Computed values

formula & symmetry & system & functional & result \\
\hline
GaAl$_{3}$P$_{4}$ & P-43m & Al-site Nb, alloy with an ordered atomic arrangement & DD-RSH-CAM & photoluminescence linewidth at 300 K for recombination of a conduction-band electron with the defect in charge state +1 0.25 eV \\
InAl3As4 & P-43m & Au on Al's site, an ordered alloy & DFT-HSE06 & 300 K emission peak width (FWHM) for capture of a VBM hole by the -2 charge state 0.23 eV \\